Calculated properties

| Crystal | Space group | Case | Method | Density of states within about 0.4 eV of the Fermi energy [states/eV per atom] |
|---|---|---|---|---|
| B2 IrAl | Pm-3m, No. 221 | Pd replacing Ir, 1 in 16 | r2SCAN | 0.321 |
| Cu7BiO12 | Im-3 | neutral Bi-on-Cu antisite (6-fold site), 40-atom cell | r²SCAN+D3(BJ) | 0.327 |